First-principles data

Mo2Pd3, (001) film, about 10 Å thick ({100} on the underlying cubic axes), with Ni for the outermost Pd
functional: r²SCAN
workfunction: 4.2 eV

La2FeAlO6 (#87), (100) surface, 8.1 Å thick film
functional: HSE
remark: not the ground state
magnetization M: 0.5 μ_B/atom

HfW2RuO8 (#35), (010) surface, 10.3 Å thick film
functional: r²SCAN+rVV10
electronic density of states near the Fermi level (within about 0.2 eV): 0.368 states/eV per atom

LiAg3Pb4Te4F4 (#121)
functional: HSE
average volume per atom: 23 Å³/atom

NbAu2 (Cmmm)
functional: PET-OMat-S (machine-learned potential)
isotropic shear modulus μ (Hill approximation): 67.12 GPa
aggregate Young's modulus Y (VRH): 179.3 GPa
Poisson's ratio (Hill): 0.336
polycrystalline longitudinal sound velocity: 4.197 km s⁻¹
polycrystalline shear wave velocity: 2.086 km s⁻¹
elastic Debye temperature θ_D: 268.6 K

ordered RhAs0.5Sb0.5 (#14)
functional: GGA-PBEsol
electronic density of states near the Fermi level (within about 0.4 eV): 0.471 states/eV per atom

Fe4NiAl5 (P4/mmm), (110) surface, 8.1 Å film
functional: MACE-MPA-0 (machine-learned potential)
specific surface energy: 1.8 J/m2

ordered AlP0.5As0.5 (#166), (11-20) surface, 3.6 Å thick film
functional: r²SCAN
specific surface energy: 0.5 J/m2

InBiSe2 (#166), (10-10) surface, 6.1 Å thick film
functional: HISS+SOC
computed minimum direct band gap: 0.712 eV

Rh2ZnIn5 (#84), neutral rhodium vacancy (VRh), 32-atom simulation cell
functional: r²SCAN+SOC
electronic density of states near the Fermi level (within about 0.4 eV): 0.275 states/eV per atom

copper(II) niobate (#2), substitutional gold impurity at the copper site (AuCu), 1 of 4 replaced
functional: r²SCAN
remark: not the ground state; doubtful: two programs disagree under PBEsol
net magnetic moment of the simulation cell (spin only): 2 μ_B

Pd2GeO6 (#12)
functional: HLE16
average ε_∞: 7.372
orientationally averaged refractive index in the long-wavelength limit: 2.715

K2NiF4 (I4/mmm)
functional: GGA-PBEsol
remark: not the ground state
largest atomic spin magnetic moment: 1.652 μ_B
observed: ordered moment 2 μB (K2NiF4 type, for Ni)

magnesium telluride (#166), substitutional bismuth impurity at the magnesium site (BiMg), 1 of 14 replaced
functional: r²SCAN+D3(BJ)
unit cell dimension a: 4.653 angstrom
c lattice constant: 21.36 angstrom
average distance from the impurity site to the 4 nearest atoms: 3.139 angstrom
volume change per atom: 1.519 %

CrNbCN (#160)
functional: HSE
remark: doubtful: it includes the strain energy of another functional's geometry
formation energy: -0.6 eV/atom

Ag2GaAl4 (#166)
functional: LDA
electronic density of states near the Fermi level (within about 0.4 eV): 0.312 states/eV per atom

ScW (#129), (100) surface, 11.2 Å thick film
functional: HISS
workfunction: 3.3 eV

stannite-type Cu2CdSnTe4, substitutional chromium impurity at the copper site (CrCu), 1 of 8 replaced
functional: TASK
net magnetic moment of the simulation cell (spin only): 5 μ_B
largest atomic spin magnetic moment: 3.795 μ_B

monoclinic tungstia (#14), substitutional magnesium impurity at the tungsten site (MgW) (site 1 of 2), 1 of 8 replaced
functional: vdW-DF2
remark: doubtful: it includes the strain energy of another functional's geometry
ΔE_sub: 7.1 eV

BaSrPt (#216), (110) surface, 10.5 Å thick film
functional: r²SCAN
computed band gap E_g: 0.0 eV

ZrSnS3Se (#12), neutral antisite sulfur on the tin sublattice (SSn) (next to 6 S), 24-atom simulation cell
functional: SCAN
computed largest energy gap near the Fermi level: 0.325 eV
computed E_gap (HOMO-LUMO): 0.325 eV

Zr2Co2Al (Immm), (100) surface, 8.0 Å film
functional: EAM (force field)
specific surface energy: 1.6 J/m2

ZrPS (C2/m), Te substituting for S, 1 in 10
functional: LDA
remark: doubtful: it includes the strain energy of another functional's geometry
ΔE_sub: 2.4 eV

ordered Hf0.5Zr1.5Pt2GaBi (#5)
functional: HSE
computed band gap E_g: 1.2 eV